{"compound": "CaBeSi2N4", "space_group": "I-4", "method": "r2SCAN meta-GGA", "directionally averaged hole effective mass (harmonic mean) [m_0]": 4.035}
{"compound": "HfTeF2", "space_group": "R3m", "method": "rev-vdW-DF2", "directionally averaged hole effective mass (harmonic mean) [m_0]": 0.317}